Calculated properties

transition-state theory on optB88-vdW//r²SCAN+rVV10 run on amorphous InGaZnO4 with 6.9 OH per 100 Å² of surface, reaction [C6H6N]* + Ru(tmm)(CO)3 → [C6H6N]Ru(tmm)(CO)2* + CO (Ru(tmm)(CO)3 = tricarbonyl(trimethylenemethane)ruthenium) at a full inhibitor layer of aniline (bound by aniline + OH* → C6H6N* + H2O; 4.3 per nm²), less one molecule per cell,, supercell area 1.16 nm², p_gas = 10 Pa (remark: not checked against measurements; a higher saddle may lie on the way; a spectator ligand has slipped on or left its metal; one patch of a glass that a learned potential made; the slab has a lower form; with estimated vibrations) finished: log10 of the net rate per site in s⁻¹, ignoring competing reactions (150 °C) = -28.9, log10 of the net rate per site in s⁻¹, ignoring competing reactions (250 °C) = -23.5, log10 of the net rate per site in s⁻¹, ignoring competing reactions (350 °C) = -19.8
transition-state theory on rev-vdW-DF2//r²SCAN+rVV10 run on bare a-HfO2, tricarbonyl(trimethylenemethane)ruthenium adsorbed on a full inhibitor layer of aniline (bound by aniline → C6H6N* + H*; 1.7 per nm²), cell footprint 1.19 nm² (remark: not checked against measurements; one patch of a glass that a learned potential made; with estimated vibrations) finished: Arrhenius activation energy of molecular desorption (250 °C) = 0.53 eV, log10 of the rate constant of molecular desorption in s⁻¹ (150 °C) = 11.2, log10 of the rate constant of molecular desorption in s⁻¹ (250 °C) = 12.5
transition-state theory on rev-vdW-DF2//r²SCAN+rVV10 run on Ru(0001) (clean surface), reaction Hf(NMe2)4 → C8H23HfN4* + H* (by C-H scission; Hf(NMe2)4 = tetrakis(dimethylamido)hafnium) at a full inhibitor layer of butyl(dimethylamino)dimethylsilane (bound by SiMe2(nBu)(NMe2) → SiC8H20N* + ½ H2; 1.9 per nm²), less one molecule per cell,, supercell area 1.57 nm², p_gas = 10 Pa (remark: not checked against measurements; a higher saddle may lie on the way; an unconfirmed saddle; no path to this product was searched; the inhibitors move aside, over an unknown barrier; with estimated vibrations) finished: log10 of the net rate per site in s⁻¹, ignoring competing reactions (150 °C) = 4.1, log10 of the net rate per site in s⁻¹, ignoring competing reactions (250 °C) = 4.1, log10 of the net rate per site in s⁻¹, ignoring competing reactions (350 °C) = 4.0
transition-state theory on optB88-vdW//r²SCAN+rVV10 run on amorphous SiO2 with 4.1 OH per nm², carrying the product of O-H* + WCl5 → O-WCl4* + HCl, reaction WCl4* + H2 → WHCl3* + HCl, 1.45 nm² cell, gas at 10 Pa (remark: not checked against measurements; one patch of a glass that a learned potential made; the precursor's own reaction is doubtful; the saddle may be that of another motion; the slab has a lower form) finished: Arrhenius activation energy of the reaction from the adsorbed state (250 °C) = 0.96 eV, log10 of the rate constant of the reaction from the adsorbed state in s⁻¹ (250 °C) = 2.2, log10 of the reverse rate constant in s⁻¹ (250 °C) = 13.0, log10 of the reaction probability per collision (250 °C) = -12.5
transition-state theory on optB88-vdW//r²SCAN+rVV10 run on W(110) (clean surface), reaction Zr(NMe2)4 → Zr(NMe2)3* + NMe2* (Zr(NMe2)4 = tetrakis(dimethylamido)zirconium) at a full inhibitor layer of butanethiol (bound by BuSH → C4H9S* + ½ H2; 6.1 per nm²), supercell area 1.48 nm², p_gas = 10 Pa (remark: not checked against measurements; a surface atom is drawn up, over an unknown barrier; from a constrained structure, not a true saddle; the final products' energy is unknown; with estimated vibrations) finished: log10 of the net rate per site in s⁻¹, ignoring competing reactions (150 °C) = -99.9, log10 of the net rate per site in s⁻¹, ignoring competing reactions (250 °C) = -82.1, log10 of the net rate per site in s⁻¹, ignoring competing reactions (350 °C) = -69.9
transition-state theory on r²SCAN+rVV10 run on TiN(111), with a full layer of O in the places of the next N, and H on one O in three, carrying the product of O-H* + MoCp2H2 → O-MoH(C5H5)2* + H2, reaction MoH(C5H5)2* + H2 → MoH2(C5H5)2* + H* (with that H on an atom that held the fragment), 0.93 nm² cell, gas at 10 Pa (remark: not checked against measurements; a structure isn't fully relaxed; the precursor's own reaction is doubtful; the reference surface relaxed to a lower form) finished: Arrhenius activation energy of the reaction from the adsorbed state (250 °C) = 0.98 eV, log10 of the prefactor of the reaction from the adsorbed state in s⁻¹ (250 °C) = 11.1, log10 of the rate constant of the reaction from the adsorbed state in s⁻¹ (250 °C) = 1.7, log10 of the reaction probability per collision (250 °C) = -11.3
transition-state theory on optB88-vdW//r²SCAN+rVV10 run on amorphous Al2O3 with 7.2 OH per nm², MoO2Cl2 adsorbed on a full inhibitor layer of trimethoxy(phenyl)silane (bound by SiPh(OMe)3 + H* → SiC8H11O2* + CH4O; 1.8 per nm²), 1.11 nm² cell (remark: not checked against measurements; one patch of a glass that a learned potential made; the slab has a lower form; with estimated vibrations) finished: Arrhenius activation energy of molecular desorption (400 °C) = 0.78 eV, log10 of the rate constant of molecular desorption in s⁻¹ (250 °C) = 11.0, log10 of the rate constant of molecular desorption in s⁻¹ (400 °C) = 12.7
r²SCAN+rVV10 run on Si(100)-(2×1), with one H on each dimer atom, carrying the product of Si-H* + Mo(NMe2)4 → Si-Mo(NMe2)3* + HNMe2, reaction Mo(NMe2)3* + H2 → MoH(NMe2)2* + HNMe2, 1.18 nm² cell (remark: the precursor's own reaction is doubtful) finished: length of the new Mo-H bond in the product = 1.86 Å
transition-state theory on optB88-vdW//r²SCAN+rVV10 run on hydroxylated hexagonal La2O3(0001), with 10.0 OH per nm², reaction Ru(tmm)(CO)3 → Ru(tmm)(CO)2* + CO (Ru(tmm)(CO)3 = tricarbonyl(trimethylenemethane)ruthenium) at a full inhibitor layer of aniline (bound by aniline + OH* → C6H6N* + H2O; 3.3 per nm²), less one molecule per cell,, 1.20 nm² cell, gas at 10 Pa (remark: not checked against measurements; the slab has a lower form; the surface has many forms, and lower ones may exist; with estimated vibrations) finished: log10 of the rate constant of the reaction from the adsorbed state in s⁻¹ (250 °C) = -5.3
r²SCAN+rVV10 run on Cu(111) (clean surface), reaction [C5H7O2]* + Ru(chd)(CO)3 → [C5H7O2]Ru(chd)(CO)2* + CO (Ru(chd)(CO)3 = tricarbonyl(1,3-cyclohexadiene)ruthenium) at a full inhibitor layer of acetylacetone (enol) (bound by Hacac → C5H7O2* + ½ H2; 2.7 per nm²), cell footprint 1.48 nm² (remark: not checked against measurements; a structure isn't fully relaxed; from a constrained structure, not a true saddle) finished: transition-state energy (relative to the separated reactants) = 1.83 eV, activation barrier (from the adsorbed state) = 2.19 eV
r²SCAN+rVV10 run on β-Si3N4(0001) with 6.0 OH and 6.0 NH per nm², carrying the product of O-H* + RuCp2 → O-Ru(C5H5)* + CpH, reaction Ru(C5H5)* + H2 → RuH* + CpH, cell footprint 1.50 nm² (remark: the slab has a lower form) finished: length of the new Ru-H bond in the product = 1.55 Å
optB88-vdW//r²SCAN+rVV10 run on Ge(100)-(2×1), with one H on each dimer atom, MoOCl4 adsorbed, 1.28 nm² cell (remark: not checked against measurements; an electron probably moves on adsorption) finished: molecular adsorption energy (negative if bound) = -1.13 eV